Ag4PdZn5 (101) surface (space group P4/mmm, no. 123), 12.1 Å film | LDA | E_vac − EF 3.96 eV
Ni2O4Si spinel | PBEsol | net spin moment 0.57 μB/atom
Br6Cs2Mn, slab cut parallel to the (111) plane, about 12 Å thick (on the ordered crystal's own axes), with Rb for the outermost Cs | PBEsol | electron affinity 5.23 eV
anti-ThCr2Si2-type BiLa2O2, fluorine atom occupying an oxygen lattice site, 1 in 10 | AM05 | average DOS within approximately ±0.4 eV of the Fermi level 0.174 states/eV per atom
BMgPtRh2 (space group P4/mmm, no. 123), neutral boron vacancy, 30-atom cell | r2SCAN | average nearest-neighbor outward relaxation at the defect site -0.098 Å | maximum displacement of a host atom from its unrelaxed position 0.190 Å
CN4NbTi4 (space group I4/mmm, no. 139) | r2SCAN | formation energy -1.66 eV per atom
ZrMo3S5Te3 (space group P3m1), P substituting for S (site 4 of 5), 1 in 20 | LDA | average DOS within approximately ±0.4 eV of the Fermi level 0.284 states/eV per atom | net spin magnetisation per cell 0.000 μB | largest on-site spin moment 0.000 μB
MgO4S (space group I4_1/amd, no. 141) | MACE-MPA-0+D3(BJ) (machine-learned potential) | formation energy -2.15 eV per atom [experimental value: MgO4S (phase not stated): formation enthalpy = -304.95 kcal/mol (291 K)]
CoFe3MnNi (110) surface (space group P4mm, no. 99), 3.5 Å film | HSEsol | E_vac − EF 4.56 eV
Fe3GaAl2 (space group P4/mmm), Mn substituting for Fe (14-fold site), 1 in 12 | r2SCAN (remark: doubtful) | average DOS within approximately ±0.4 eV of the Fermi level 0.662 states/eV per atom | net spin magnetisation per cell 14.51 μB | largest on-site spin moment 3.218 μB
I4Na3Tl (space group Cmmm, no. 65) | PBEsol | calculated largest gap near EF 3.020 eV | calculated energy gap between occupied and unoccupied states 3.020 eV
AuInLaPd (11-20) surface (space group R3m, no. 160), 9.4 Å film | PBEsol | average DOS within approximately ±0.2 eV of the Fermi level 0.613 states/eV per atom
AsPU (100) surface (space group P4/nmm, no. 129), 7.6 Å film | PBEsol | average nearest-neighbor distance 2.663 Å | distance between the top and bottom atomic planes of the slab 5.928 Å | minimum atomic pair distance r_min 2.600 Å
As4Ca2Ni3Ti (space group C222, no. 21), silicon atom occupying an arsenic lattice site (site 3 of 3), 1 in 12 | PBEsol | a 5.774 Å | b lattice parameter 5.784 Å | unit-cell edge length c 9.972 Å | mean distance between the dopant and its 5 nearest neighbours 2.436 Å | relative change in volume per atom -0.230 %
Rh7Ru (space group Fm-3m, no. 225), neutral ruthenium vacancy, 32-atom cell | HSE06 | average DOS within approximately ±0.4 eV of the Fermi level 0.848 states/eV per atom
Cd4S3Se2Zn (space group C2, no. 5) | MN12-SX | strong-absorption edge at α = 10 × 10⁴ cm⁻¹ 3.305 eV | reflectance at 589 nm 20.08 % | real refractive index (589 nm) 2.590 | k (589 nm) 0.274 | real refractive index (193 nm) 2.511 | k (193 nm) 1.834